Simulation summary

Within Stillinger-Weber (force field), ZnHgSeTe in Pmm2 (+0.5% equibiaxial strain in (100)) is found to have an energy relative to the unstrained cell of 0.321 meV/atom and a mean in-plane stress, positive in tension of 0.373 GPa.
orthorhombic LaTaO4 (+1.2% shear deformation between [100] and [010]) was studied in DFT (PBE), where its energy relative to the unstrained cell equals 0.320 meV/atom and its shear stress equals 0.608 GPa.
Pd6GeSi2 in P-62m (+3% biaxial strain in the (0001) plane) was studied in DFT (PBEsol) (remark: doubtful), where its energy relative to the unstrained cell equals 7.361 meV/atom.
Within PET-OMat-S+D3(BJ) (machine-learned potential), β-Ge3N4 in P63/m (+0.8% uniaxial deformation along [0001]) is found to have an energy relative to the unstrained cell of 0.917 meV/atom and a uniaxial stress, positive in tension of 2.906 GPa.
ZrNbO4 in R-3m (ε = -2.25% along [11-20], all other strain components zero) was studied in PET-OMat-S (machine-learned potential), where its energy relative to the unstrained cell equals 6.889 meV/atom and its uniaxial stress, positive in tension equals -9.451 GPa.
Within SevenNet-0 (machine-learned potential), InAlSe3 in C2/m (ε = +4.5% along [100], all other strain components zero) is found to have an energy relative to the unstrained cell of 8.735 meV/atom and a uniaxial stress, positive in tension of 2.313 GPa.
SrCaCd4Sb4 in P-3m1 (-1% biaxial strain in the (0001) plane) was studied in WC (remark: doubtful: it includes the strain energy of another functional's geometry), where its energy relative to the unstrained cell equals 1.582 meV/atom.
Within PET-OMat-S (machine-learned potential), L12-ordered Au3Cu (+0.5% equibiaxial strain in (001)) is found to have an energy relative to the unstrained cell of 0.147 meV/atom and a mean in-plane stress, positive in tension of 0.302 GPa.
Within MACE-MPA-0 (machine-learned potential), Sn2SeTe in P4/mmm (+2.25% biaxial strain parallel to (100), zero out-of-plane strain) is found to have an energy relative to the unstrained cell of 8.526 meV/atom and a mean in-plane stress, positive in tension of 1.917 GPa.
Within DFT (PBE), LiSbTi2S6 in R3 (+1.5% uniaxial deformation along [0001]) is found to have an energy relative to the unstrained cell of 0.708 meV/atom and a uniaxial stress, positive in tension of 0.746 GPa.
AlInPAs in R3m (+1.6% biaxial strain parallel to (11-20), zero out-of-plane strain) was studied in PET-OMat-S (machine-learned potential), where its energy relative to the unstrained cell equals 5.938 meV/atom and its mean in-plane stress, positive in tension equals 2.285 GPa.
CuGaCr4S8 in F-43m (+2% uniaxial strain along [111]) was studied in MACE-MPA-0 (machine-learned potential), where its energy relative to the unstrained cell equals 2.501 meV/atom and its uniaxial stress, positive in tension equals 2.274 GPa.
Ga4PAs3 in Pc (+2% biaxial strain in the (010) plane) was studied in PW91, where its energy relative to the unstrained cell equals 8.078 meV/atom and its mean in-plane stress, positive in tension equals 2.732 GPa.
Within PET-OMAD-S (machine-learned potential), RhPt in R-3m (+2.4% shear deformation between [1-100] and [11-20]) is found to have an energy relative to the unstrained cell of 3.170 meV/atom and a shear stress of 2.988 GPa.
Within DFT-LDA, Hf4SO7 in P1 (-2% uniaxial deformation along [010]) is found to have an energy relative to the unstrained cell of 2.685 meV/atom and a uniaxial stress, positive in tension of -3.504 GPa.
chalcopyrite AgGaSe2 (+4.5% equibiaxial strain in (001)) was studied in DFT (PBEsol), where its energy relative to the unstrained cell equals 15.24 meV/atom and its mean in-plane stress, positive in tension equals 2.172 GPa.
Co4NiSi10 in R-3m (+4.5% shear deformation between [1-100] and [0001]) was studied in MACE-MPA-0 (machine-learned potential), where its energy relative to the unstrained cell equals 5.042 meV/atom and its shear stress equals 2.784 GPa.
Within DFT (PBEsol), HfTi3O8 in C222 (-1.5% equibiaxial strain in (100)) is found to have an energy relative to the unstrained cell of 3.780 meV/atom and a mean in-plane stress, positive in tension of -3.130 GPa.
VSiC2 in P3m1 (-0.8% equibiaxial strain in (0001)) was studied in PET-OMAD-S (machine-learned potential), where its energy relative to the unstrained cell equals 1.737 meV/atom and its mean in-plane stress, positive in tension equals -3.224 GPa.
Within PET-MAD-S 1.6 (machine-learned potential), wurtzite ZnSe in P63mc (+2% biaxial strain in the (0001) plane) is found to have an energy relative to the unstrained cell of 6.779 meV/atom and a mean in-plane stress, positive in tension of 2.337 GPa.
SnGe5N8 in Pm (+2.4% biaxial strain in the (001) plane, other dimensions held) was studied in PET-OMat-S (machine-learned potential), where its energy relative to the unstrained cell equals 15.90 meV/atom and its mean in-plane stress, positive in tension equals 7.617 GPa.
Within r2SCAN meta-GGA, FePI in Pmn21 (+1% uniaxial deformation along [010]) is found to have an energy relative to the unstrained cell of 0.471 meV/atom and a uniaxial stress, positive in tension of 0.819 GPa.
Nb5C6 in P63/mcm (+1.8% shear deformation between [11-20] and [0001]) was studied in PET-OMat-S (machine-learned potential), where its energy relative to the unstrained cell equals 1.438 meV/atom and its shear stress equals 2.107 GPa.
InGaO3 in R-3 (-4.5% uniaxial strain along [11-20]) was studied in DFT (PBE), where its energy relative to the unstrained cell equals 14.71 meV/atom and its uniaxial stress, positive in tension equals -8.493 GPa.